Computed values

crystal & system & method & remark & result \\
\hline
the gas-phase reaction Si(NMe2)3(OH) → Si(NMe2)3 + OH & - & a collision-limit estimate on ωB97M-V//PBE0-D3(BJ) & not checked against measurements & common logarithm of an upper bound on the high-pressure-limit rate constant in s⁻¹ at 200 °C -43.6; common logarithm of an upper bound on the high-pressure-limit rate constant in s⁻¹ at 300 °C -32.7; common logarithm of an upper bound on the high-pressure-limit rate constant in s⁻¹ at 400 °C -25.1 \\
amorphous 4:1:1 indium-gallium-zinc oxide & O atom (bonded to 2 In and 2 Ga at 1.93 to 2.18 Å), quenched, defect-free, sample ID 3 & r²SCAN & such values missed their lab check; a learned potential made the glass & nuclear quadrupole coupling constant C_Q of ¹⁷O -3.39 MHz; quadrupolar asymmetry parameter ηQ 0.17 \\